Within OFR2, cubic Pd3 Si1 in Pm$\bar{3}$m, #221 is found to have a ΔE$_{f}$ of -0.39 eV per atom. When Pd3 Si1 (Pnma) is measured, the formation enthalpy is -253 kJ/mol, or -0.655 eV/atom (298 K). Within RPA@PBEsol, trigonal Ag1 Au2 Ga2 in P$\bar{3}$m1, #164 (remark: doubtful: it includes the strain energy of another functional's geometry) is found to have a ΔE$_{f}$ of -0.11 eV per atom. Within SevenNet-l3i5 (machine-learned potential), hexagonal C2 Nb4 P1 S1 in P$\bar{6}$m2, #187 is found to have a ΔE$_{f}$ of -0.79 eV per atom. Within PBEsol, tetragonal Cd1 O3 Sr2 in I4/mmm, #139 is found to have a ΔE$_{f}$ of -2.23 eV per atom. tetragonal Bi1 Ni5 Te2 in I4/mmm, #139 was studied in r2SCAN (remark: doubtful: it includes the strain energy of another functional's geometry), where its ΔE$_{f}$ equals -0.02 eV per atom. orthorhombic N2 Ru1 in Pnnm, #58 was studied in r2SCAN (remark: doubtful), where its ΔE$_{f}$ equals 0.26 eV per atom. tetragonal Nb3 V4 in I4/mmm, #139 was studied in HSE06, where its ΔE$_{f}$ equals 0.06 eV per atom. Within rVV10, AgGeSeS2 in C2/m is found to have a ΔE$_{f}$ of -0.21 eV per atom.